Simulation summary

phosphorus on the Ni sublattice at the Σ3 (111)[1-10] symmetric tilt grain boundary in NiAl with the CsCl structure, areal solute density 1.76 atoms/nm² by RPBE (remark: not checked against measurements) → lowest segregation energy relative to the same kind of site in bulk NiAl (negative if bound) -1.26 eV